Computed values

α-antimony(III) telluride, strontium on the antimony site (SrSb) | DD-RSH-CAM | shortest Sr–Te bond length, q = -1: 3.23 Å | distance of the Sr atom from the lattice site, charge -1: 0.01 Å